First-principles data

At the HSE06 ΔSCF on r2SCAN+rVV10 geometries level, a surface Hf atom (bonded to 6 O, and to O of the adsorbate; 1.1 Å below the adsorbate-free surface's top heavy atom) beside intact adsorbed EtOH on hydroxyl-covered monoclinic HfO2(001) with a bridging OH density of 7.6 × 10¹⁴ cm⁻² (areal coverage of 0.95 per square nanometer) (remark: its lab check passed, but had no case like this; less sure for a transition metal in a compound) shows an EB(Hf 4f7/2) − EB(substrate Hf 4f7/2) of 0.07 eV.